First-principles data

Ca/Zr co-substituted wurtzite GaN with cation-site fractions of 16.7% Ca and 16.7% Zr, fully relaxed, single Ga32Ca8Zr8N48 SQS
functional: HSE
remark: the same calculation in r2SCAN+rVV10 missed its lab check
ε∞,⊥: 5.50
extraordinary component of the high-frequency dielectric tensor, E ∥ c: 5.59

cation-deficient wurtzite AlN with 2.08% of cation sites vacant to compensate Hf on 6.25% of cation sites, (0001) epitaxial film, -3% biaxial strain, alloy modeled by one Al44Hf3N48 SQS
functional: r2SCAN+rVV10
remark: this method missed its lab check
ε∞,⊥: 4.36
extraordinary component of the high-frequency dielectric tensor, E ∥ c: 4.61

wurtzite-structure Al0.67Sc0.33N with 16.7% of its cation sites occupied by B, (0001) epitaxial film, -2% biaxial strain, alloy modeled by one Al24Sc16B8N48 SQS
functional: GGA-PBEsol
remark: the same calculation in r2SCAN+rVV10 missed its lab check
ε∞,⊥: 5.81
extraordinary component of the high-frequency dielectric tensor, E ∥ c: 5.92

cation-deficient wurtzite AlN with 2.08% of cation sites vacant to compensate Zr on 6.25% of cation sites, (0001) epitaxial film, 0% biaxial strain, alloy modeled by one Al44Zr3N48 SQS
functional: LDA
remark: the same calculation in r2SCAN+rVV10 missed its lab check
ε∞,⊥: 4.75
extraordinary component of the high-frequency dielectric tensor, E ∥ c: 5.00

Mg/Si co-substituted wurtzite GaN with cation-site fractions of 25% Mg and 25% Si, fully relaxed, single Ga24Mg12Si12N48 SQS
functional: LDA
remark: the same calculation in r2SCAN+rVV10 missed its lab check
ε∞,⊥: 5.13
extraordinary component of the high-frequency dielectric tensor, E ∥ c: 5.29

Zn/Zr co-substituted wurtzite AlN with cation-site fractions of 25% Zn and 25% Zr, fully relaxed, single Al24Zn12Zr12N48 SQS
functional: r²SCAN
remark: the same calculation in r2SCAN+rVV10 missed its lab check
ε∞,⊥: 5.69
extraordinary component of the high-frequency dielectric tensor, E ∥ c: 5.89

wurtzite Al0.83Sc0.17N with Lu on 4.17% of the cation sites, stress-free, one quasi-random Al38Sc8Lu2N48 cell
functional: r²SCAN
remark: the same calculation in r2SCAN+rVV10 missed its lab check
ε∞,⊥: 4.70
extraordinary component of the high-frequency dielectric tensor, E ∥ c: 4.88

wurtzite-structure AlN with 8.33% of its cation sites occupied by Y, fully relaxed, single Al44Y4N48 SQS
functional: GGA-PBEsol
remark: the same calculation in r2SCAN+rVV10 missed its lab check
ε∞,⊥: 4.85
extraordinary component of the high-frequency dielectric tensor, E ∥ c: 5.05

wurtzite AlN with Zn on 16.7% of the cation sites and Zr on 16.7% of the cation sites, (0001) film at +2% biaxial strain, one quasi-random Al32Zn8Zr8N48 cell
functional: r²SCAN
remark: the same calculation in r2SCAN+rVV10 missed its lab check
ε∞,⊥: 5.24
extraordinary component of the high-frequency dielectric tensor, E ∥ c: 5.43

wurtzite Al0.67Sc0.33N with As on 2.08% of the anion sites, stress-free, one quasi-random Al32Sc16N47As cell
functional: r²SCAN
remark: the same calculation in r2SCAN+rVV10 missed its lab check
ε∞,⊥: 5.08
extraordinary component of the high-frequency dielectric tensor, E ∥ c: 5.37

wurtzite Al0.67Sc0.33N with Mg on 6.25% of the cation sites and compensating vacancies on 2.08% of the N sites, stress-free, one quasi-random Al29Sc16Mg3N47 cell
functional: LDA
remark: the same calculation in r2SCAN+rVV10 missed its lab check
ε∞,⊥: 5.49
extraordinary component of the high-frequency dielectric tensor, E ∥ c: 5.87

Li/Al co-substituted wurtzite ZnO with cation-site fractions of 25% Li and 25% Al, fully relaxed, single Zn24Li12Al12O48 SQS
functional: HSE
remark: the same calculation in r2SCAN+rVV10 missed its lab check
ε∞,⊥: 3.19
extraordinary component of the high-frequency dielectric tensor, E ∥ c: 3.24

Zn/Hf co-substituted wurtzite AlN with cation-site fractions of 8.33% Zn and 8.33% Hf, (0001) epitaxial film, +3% biaxial strain, alloy modeled by one Al40Zn4Hf4N48 SQS
functional: LDA
remark: the same calculation in r2SCAN+rVV10 missed its lab check
ε∞,⊥: 5.01
extraordinary component of the high-frequency dielectric tensor, E ∥ c: 5.31

wurtzite-phase AlN in which phosphorus occupies 4.17% of the anion positions, fully relaxed Al48P2N46 supercell
functional: GGA-PBEsol
remark: the same calculation in r2SCAN+rVV10 missed its lab check
ε∞,⊥: 4.78
extraordinary component of the high-frequency dielectric tensor, E ∥ c: 5.09

wurtzite-structure AlN with 41.7% of its cation sites occupied by Sc, (0001) epitaxial film, -3% biaxial strain, alloy modeled by one Al28Sc20N48 SQS
functional: GGA-PBEsol
remark: the same calculation in r2SCAN+rVV10 missed its lab check
ε∞,⊥: 5.57
extraordinary component of the high-frequency dielectric tensor, E ∥ c: 5.82

wurtzite Al0.67Sc0.33N alloyed with Hf at 2.08% of the metal sites and C at 2.08% of the non-metal sites, fully relaxed, single Al31Sc16HfCN47 SQS
functional: r²SCAN
remark: the same calculation in r2SCAN+rVV10 missed its lab check
ε∞,⊥: 5.09
extraordinary component of the high-frequency dielectric tensor, E ∥ c: 5.36

wurtzite-structure GaN with 4.17% of its cation sites occupied by Nd, fully relaxed, single Ga46Nd2N48 SQS
functional: GGA-PBEsol
remark: the same calculation in r2SCAN+rVV10 missed its lab check
ε∞,⊥: 6.07
extraordinary component of the high-frequency dielectric tensor, E ∥ c: 6.23

wurtzite GaN with Li on 2.08% of the cation sites and Ti on 4.17% of the cation sites, stress-free, one quasi-random Ga45Ti2LiN48 cell
functional: r2SCAN+rVV10
remark: this method missed its lab check
ε∞,⊥: 5.53
extraordinary component of the high-frequency dielectric tensor, E ∥ c: 5.72

wurtzite-structure Al0.67Sc0.33N with 8.33% of its cation sites occupied by B, (0001) epitaxial film, -3% biaxial strain, alloy modeled by one Al28Sc16B4N48 SQS
functional: r2SCAN+rVV10
remark: this method missed its lab check
ε∞,⊥: 5.11
extraordinary component of the high-frequency dielectric tensor, E ∥ c: 5.29

wurtzite AlN alloyed with Zn at 8.33% of the metal sites and O at 8.33% of the non-metal sites, fully relaxed, single Al44Zn4N44O4 SQS
functional: r2SCAN+rVV10
remark: this method missed its lab check
ε∞,⊥: 4.19
extraordinary component of the high-frequency dielectric tensor, E ∥ c: 4.37

wurtzite AlN with Be on 4.17% of the cation sites and Ge on 4.17% of the cation sites, stress-free, one quasi-random Al44Be2Ge2N48 cell
functional: r²SCAN
remark: the same calculation in r2SCAN+rVV10 missed its lab check
ε∞,⊥: 4.24
extraordinary component of the high-frequency dielectric tensor, E ∥ c: 4.43

Ca/Nb co-substituted wurtzite GaN with cation-site fractions of 4.17% Ca and 2.08% Nb, fully relaxed, single Ga45Ca2NbN48 SQS
functional: GGA-PBEsol
remark: the same calculation in r2SCAN+rVV10 missed its lab check
ε∞,⊥: 6.04
extraordinary component of the high-frequency dielectric tensor, E ∥ c: 6.26

wurtzite AlN with Zn on 25% of the cation sites and Ge on 25% of the cation sites, stress-free, one quasi-random Al24Zn12Ge12N48 cell
functional: HSE
remark: the same calculation in r2SCAN+rVV10 missed its lab check
ε∞,⊥: 4.72
extraordinary component of the high-frequency dielectric tensor, E ∥ c: 4.88

Zn/Hf co-substituted wurtzite Al0.67Sc0.33N with cation-site fractions of 4.17% Zn and 4.17% Hf, fully relaxed, single Al28Sc16Hf2Zn2N48 SQS
functional: GGA-PBEsol
remark: the same calculation in r2SCAN+rVV10 missed its lab check
ε∞,⊥: 5.62
extraordinary component of the high-frequency dielectric tensor, E ∥ c: 5.99

wurtzite-phase Zn0.67Mg0.33O in which sulfur occupies 2.08% of the anion positions, fully relaxed, single Zn32Mg16O47S SQS
functional: r²SCAN
remark: the same calculation in r2SCAN+rVV10 missed its lab check
ε∞,⊥: 3.68
extraordinary component of the high-frequency dielectric tensor, E ∥ c: 3.75

cation-deficient wurtzite AlN with 6.25% of cation sites vacant to compensate Hf on 18.8% of cation sites, fully relaxed, single Al36Hf9N48 SQS
functional: HSE
remark: the same calculation in r2SCAN+rVV10 missed its lab check
ε∞,⊥: 4.62
extraordinary component of the high-frequency dielectric tensor, E ∥ c: 4.85

O-substituted wurtzite Ga0.75Sc0.25N (anion-site fraction 12.5%) with compensating cation vacancies (cation-site fraction 4.17%), fully relaxed, single Ga34Sc12N42O6 SQS
functional: r²SCAN
remark: the same calculation in r2SCAN+rVV10 missed its lab check
ε∞,⊥: 5.34
extraordinary component of the high-frequency dielectric tensor, E ∥ c: 5.37

wurtzite Al0.67Sc0.33N with La on 16.7% of the cation sites, (0001) film at 0% biaxial strain, one quasi-random Al24Sc16La8N48 cell
functional: r²SCAN
remark: the same calculation in r2SCAN+rVV10 missed its lab check
ε∞,⊥: 5.80
extraordinary component of the high-frequency dielectric tensor, E ∥ c: 5.91

wurtzite-structure AlN with 8.33% of its cation sites occupied by Gd, (0001) epitaxial film, -3% biaxial strain, alloy modeled by one Al44Gd4N48 SQS
functional: r²SCAN
remark: the same calculation in r2SCAN+rVV10 missed its lab check
ε∞,⊥: 4.47
extraordinary component of the high-frequency dielectric tensor, E ∥ c: 4.69

wurtzite-structure GaN with 8.33% of its cation sites occupied by In, fully relaxed, single Ga44In4N48 SQS
functional: GGA-PBEsol
remark: the same calculation in r2SCAN+rVV10 missed its lab check
ε∞,⊥: 6.06
extraordinary component of the high-frequency dielectric tensor, E ∥ c: 6.25

wurtzite AlN with Zn on 16.7% of the cation sites and V on 8.33% of the cation sites, stress-free, one quasi-random Al36Zn8V4N48 cell
functional: HSE
remark: the same calculation in r2SCAN+rVV10 missed its lab check
ε∞,⊥: 4.84
extraordinary component of the high-frequency dielectric tensor, E ∥ c: 5.10

wurtzite GaN with Mg on 12.5% of the cation sites and Hf on 12.5% of the cation sites, stress-free, one quasi-random Ga36Mg6Hf6N48 cell
functional: r²SCAN
remark: the same calculation in r2SCAN+rVV10 missed its lab check
ε∞,⊥: 5.51
extraordinary component of the high-frequency dielectric tensor, E ∥ c: 5.75